{"compound": "H atom in an interstitial position near the boundary between orthorhombic HfO2(100) and amorphous SiO2", "system": "within amorphous SiO2, 6.4 Å off interface 1, attached to 1 O in charge state q = +1, to 1 Si in charge state q = -1", "method": "HISS", "remark": "one site in one model; a metastable level in HSE06; the H stays a proton, with its electrons on the stack's own atoms; its depth differs with its charge; the same calculation in HSE06 missed its lab check", "Et − EV (0/-1, o-HfO2) [eV]": 4.49}
{"compound": "O vacancy near the o-HfO2(100)/a-Al2O3 interface", "system": "5.1 Å from interface 2 in a-Al2O3, coordinated by 3 Al", "method": "r2SCAN meta-GGA", "remark": "one site in one model; a metastable level in HSE06; the same calculation in HSE06 missed its lab check", "Et − EV (+1/0, o-HfO2) [eV]": 2.53}